Calculated properties

Crystal & System & Method & Remark & Result \\
\hline
amorphous phase of In-Ga-Zn-O with 2:3:1 cation stoichiometry & O atom (bonded to 1 In and 2 Ga at 1.93 to 2.17 Å), melt-quench model no. 4, without defects & LAK on r2SCAN geometries & such values missed their lab check; a learned potential made the glass & quadrupole coupling C_Q of ¹⁷O 1.75 MHz \\
O-covered Mo(110) (0.50 ML, threefold sites, 2×1) & C atom (bonded to 3 H and N; one of 8 alike) of intact adsorbed Ti(NMe2)4, adsorbate coverage of 0.89 per nm² & PBEsol ΔSCF on r2SCAN+rVV10 geometries & not checked against measurements; at best metastable, as a reacted form is lower & core-level C 1s binding-energy shift (relative to C bonded to 3 H and N in gaseous Ti(NMe2)4, a mean over 8 such atoms, after adding the adsorbate-free surface's work function) -0.62 eV \\
the gas-phase oxidative addition Ru(C6H6) + PH3 → RuH(C6H6)(PH2) & - & PBE0-D3(BJ)//ωB97X-D3(BJ) (ωB97X-V for some structures) & the same calculation in ωB97M-V missed its lab check on transition metals' reaction enthalpies & reaction enthalpy at 298 K -217.0 kJ/mol \\
one strontium atom on an unsupported 1H-phase MoTe$_2$ monolayer with one tellurium vacancy on the upper side & as adsorbed, bottom-side approach & r2SCAN+rVV10 & - & Bader charge of Sr 1.46 e; Hirshfeld moment of Sr 0.01 μB; net spin moment 2 μB; shortest Sr-Te distance 3.08 Å \\
amorphous GeSe2 & reaction Ge-Se + H2S → Ge-SH + H-Se of one molecule with one Ge-Se bond, at one 2.39 Å bond picked as typical, with the attacked Ge bonded to 4 Se, and the leaving Se to 2 Ge at an angle of 80° to the bond & r2SCAN+rVV10 & this method missed its lab check on reaction energies; a learned potential made the glass & free energy of reaction (each gas at 1 bar, 25 °C) 0.91 eV; free energy of reaction (each gas at 1 bar, 400 °C) 1.49 eV; free energy of reaction (each gas at 1 bar, 900 °C) 2.22 eV \\
Ga_Hf near the a-HfO$_2$/a-In$_3$GaZn$_2$O$_8$ interface & 1.2 Å into the amorphous HfO2 from interface 2, at a site bonded to 6 O, Fermi level at the VBM of amorphous In3GaZn2O8, against α-Ga and hcp Hf & HSE06 & one site in one model; a hybrid's energy for a metal is a doubtful reference; not checked against measurements & formation energy (charge +1) 4.92 eV; formation energy (charge 0) 7.05 eV; formation energy (charge -1) 8.31 eV \\
clean (100) surface of TiN & surface Ti atom (bonded to 5 N, and to C of the adsorbate; 0.1 Å above the adsorbate-free surface's top heavy atom; one of 2 alike) beside the adsorbed product of the step ZnEt* → Zn* + Et* (earlier: ZnEt2 dissociates at its bond to Et), adsorbate coverage of 0.86 per nm² & RPBE ΔSCF on r2SCAN+rVV10 geometries & its lab check passed, but had no case like this; the product may have lower forms & core-level Ti 2p3/2 binding-energy shift (relative to the substrate's own line) 0.28 eV \\
otherwise clean GaN(10-10) & reaction NH3(g) + CH3* → NH2* + CH4(g) (exchange with a surface group; the molecule's H atom bonds to the surface group's C atom, and the rest of the molecule stays on the surface) at a surface Sc atom next to N, a neighbouring N bears H, 1.32 nm² cell & rev-vdW-DF2//r2SCAN+rVV10 & not checked against measurements & adsorption energy before reaction (negative if bound) -1.59 eV; reaction energy (from the separated reactants to the separated products) -1.97 eV; reaction energy (from the separated reactants to the adsorbed products, before desorption) -2.24 eV; desorption energy of the gaseous product 0.27 eV \\